Calculated properties

At the MS-B86bl level, RuNi3Si8 (Pm-3m) (remark: doubtful: it includes the strain energy of another functional's geometry) shows a formation energy of -0.33 eV per atom.

At the DFT-HSE06 level, BaPtCdSn2 (Imm2) shows a formation energy of -0.66 eV per atom.

At the DFT-r2SCAN level, AlWN3 (Ama2) shows a formation energy of -0.65 eV per atom.

At the DFT-HSE06 level, CaSnSeO6 (P312) shows a formation energy of -1.55 eV per atom.

At the DFT-PBEsol level, MgCd2ZnS4 (Pmm2) shows a formation energy of -0.88 eV per atom.

According to MS-PBEl, CaGaAsO (P63mc) has a formation energy of -1.61 eV per atom.

At the rVV10 level, KBeSb (P63/mmc) shows a formation energy of -0.25 eV per atom.

At the mBEEF level, In2B2PSbAs2 (Pm) shows a formation energy of 0.19 eV per atom.